The band of the Si-O stretch of OH bonded to Si (mixed with the bend of OH bonded to Si; motion of the slab's own bonds; 8 modes per cell) at the reacting site before the step O-H* + SiMe3Cl → O-SiMe2Cl* + CH4 on α-cristobalite SiO2(101) with 4.9 single silanols per nm² (1.6 nm² cell) was studied in rev-vdW-DF2 (remark: such values missed their lab check in r2SCAN+rVV10), where its intensity-weighted band centre (harmonic) equals 899 cm^-1. Within DFT-PBEsol, the band of the O-H stretch of weakly hydrogen-bonded OH bonded to Si (one mode per cell) at the reacting site after the step O-H* + HfCl4 → O-HfCl3* + HCl on Si(111) slab bearing a single chemisorbed OH on every top-layer atom (computational cell 1.2 nm² in area) (remark: an idealized termination; the product may have lower forms) is found to have a vibrational frequency in the harmonic approximation of 3396 cm^-1. The strontium–hydrogen complex (Sr_{Hf}–H_{i}) in o-HfO2 (space group #29) (charge -1, C1 symmetry, local vibrational mode: the 2nd highest of 3, a bend or wag of H across its bond to O) was studied in PBEsol at r²SCAN's lattice (remark: the structure may be metastable in r2SCAN), where its vibrational frequency in the harmonic approximation equals 928 cm^-1.